KNi2F8 (P-1)
functional: r²SCAN+rVV10
crystal density: 3.49 g cm⁻³
atomization energy per atom: 3.70 eV per atom

BaSrMnGaO5 (Cm)
functional: r²SCAN+U+rVV10
crystal density: 5.67 g cm⁻³
ΔE vs. competing phases: 36 meV per atom

spinel FeCr2S4
functional: DFT-PBE
crystal density: 3.95 g cm⁻³
ΔE vs. competing phases: 39 meV per atom
atomization energy per atom: 4.26 eV per atom
Fermi-level density of states: 0.52 per eV per atom
lab value: density = 3.83 g/cm³ (daubréelite)

Sn5Sb2Te6Se2 (P-3m1)
functional: r²SCAN+rVV10
crystal density: 6.34 g cm⁻³
ΔE vs. competing phases: 18 meV per atom
atomization energy per atom: 3.16 eV per atom
Fermi-level density of states: 0.02 per eV per atom

In(IO3)3 (R-3)
functional: r²SCAN+rVV10
crystal density: 5.54 g cm⁻³
ΔE vs. competing phases: -33 meV per atom
atomization energy per atom: 3.17 eV per atom

PH4Cl3 (Cm), no spin
functional: r²SCAN+D4
crystal density: 1.72 g cm⁻³

Cs2NaSb (F-43m)
functional: r²SCAN+rVV10
crystal density: 4.28 g cm⁻³
atomization energy per atom: 1.90 eV per atom

PrNi3O6 (C2)
functional: DFT-r2SCAN
crystal density: 5.67 g cm⁻³
ΔE vs. competing phases: 80 meV per atom

Eu4O3Br2 (P-3m1)
functional: DFT-PBE
crystal density: 6.74 g cm⁻³
ΔE vs. competing phases: 126 meV per atom
atomization energy per atom: 4.63 eV per atom
Fermi-level density of states: 0.53 per eV per atom

LiVF3 (P6_322)
functional: r²SCAN+U
crystal density: 3.41 g cm⁻³
ΔE vs. competing phases: 151 meV per atom

YScS3 (Pnma)
functional: DFT-PBE
crystal density: 3.57 g cm⁻³
ΔE vs. competing phases: 15 meV per atom
atomization energy per atom: 5.51 eV per atom
lab value: YScS3 (orthorhombic, Pna21): density = 3.63 g/cm³ (single crystal, X-ray density)

SrMo2O7 (C2/c)
functional: DFT-r2SCAN
crystal density: 3.71 g cm⁻³
atomization energy per atom: 5.72 eV per atom

SmTl (Pm-3m)
functional: DFT-r2SCAN
crystal density: 10.40 g cm⁻³
ΔE vs. competing phases: -13 meV per atom
Fermi-level density of states: 0.61 per eV per atom

LiAlTe2 (I-42d)
functional: r²SCAN+rVV10
crystal density: 4.05 g cm⁻³
ΔE vs. competing phases: -56 meV per atom
atomization energy per atom: 3.42 eV per atom

Ti5Sn3C (P6_3/mcm)
functional: DFT-r2SCAN
crystal density: 6.61 g cm⁻³
ΔE vs. competing phases: 9 meV per atom
atomization energy per atom: 5.10 eV per atom
Fermi-level density of states: 0.73 per eV per atom

SrPd2AuAl2 (Cmmm)
functional: DFT-r2SCAN
crystal density: 7.99 g cm⁻³
ΔE vs. competing phases: 114 meV per atom
Fermi-level density of states: 0.42 per eV per atom

Ba3(BO3)2 (R-3c)
functional: DFT-r2SCAN
crystal density: 4.98 g cm⁻³
ΔE vs. competing phases: 7 meV per atom
atomization energy per atom: 6.25 eV per atom

TlCuMgSe2 (I-4m2)
functional: DFT-r2SCAN
crystal density: 6.31 g cm⁻³
ΔE vs. competing phases: 39 meV per atom
atomization energy per atom: 3.29 eV per atom

Rb2TiO3 (C2/m), no spin
functional: r²SCAN+U
crystal density: 3.63 g cm⁻³

Cs2Au3As2 (P-3m1)
functional: r²SCAN+rVV10
crystal density: 6.92 g cm⁻³
ΔE vs. competing phases: 41 meV per atom
atomization energy per atom: 3.18 eV per atom

NiPt6Cu (Fm-3m)
functional: DFT-r2SCAN
crystal density: 18.72 g cm⁻³
atomization energy per atom: 5.44 eV per atom
Fermi-level density of states: 1.04 per eV per atom

Mg5Ni3Sb (C222)
functional: DFT-PBE
crystal density: 4.28 g cm⁻³
ΔE vs. competing phases: 54 meV per atom
atomization energy per atom: 2.91 eV per atom
Fermi-level density of states: 0.53 per eV per atom

FeAu3Cl6 (P312)
functional: r²SCAN+U+rVV10
crystal density: 6.28 g cm⁻³

Ra4Bi3O10 (I4/mmm)
functional: DFT-r2SCAN
crystal density: 9.16 g cm⁻³
ΔE vs. competing phases: 2 meV per atom
atomization energy per atom: 4.44 eV per atom
Fermi-level density of states: 0.15 per eV per atom

YCoSn (P-62m)
functional: DFT-PBE
crystal density: 7.44 g cm⁻³
ΔE vs. competing phases: 36 meV per atom
atomization energy per atom: 4.60 eV per atom
Fermi-level density of states: 0.90 per eV per atom

Fe2O3 (Ima2)
functional: r²SCAN+U
crystal density: 4.82 g cm⁻³
ΔE vs. competing phases: 59 meV per atom
lab value: Fe2O3 (hematite, R-3c): density = 5.26 g/cm³ (specific gravity)

CsLiSO4 (F-43m)
functional: DFT-r2SCAN
crystal density: 3.29 g cm⁻³
ΔE vs. competing phases: 10 meV per atom
atomization energy per atom: 4.42 eV per atom

CdHfF6 (Fm-3m)
functional: r²SCAN+U
crystal density: 4.48 g cm⁻³
ΔE vs. competing phases: 24 meV per atom

Sc6ZnSiO2 (Fm-3m)
functional: DFT-r2SCAN
crystal density: 4.08 g cm⁻³
atomization energy per atom: 5.16 eV per atom
Fermi-level density of states: 0.61 per eV per atom

VW8 (I4/mmm)
functional: DFT-r2SCAN
crystal density: 17.96 g cm⁻³
ΔE vs. competing phases: -5 meV per atom
atomization energy per atom: 7.65 eV per atom
Fermi-level density of states: 0.35 per eV per atom

YPaPt2 (Pmma)
functional: DFT-r2SCAN
crystal density: 13.29 g cm⁻³
atomization energy per atom: 6.64 eV per atom
Fermi-level density of states: 0.805 per eV per atom

InSb2Se3 (P-3m1)
functional: r²SCAN+rVV10
crystal density: 5.99 g cm⁻³
ΔE vs. competing phases: 26 meV per atom
atomization energy per atom: 3.11 eV per atom
Fermi-level density of states: 0.01 per eV per atom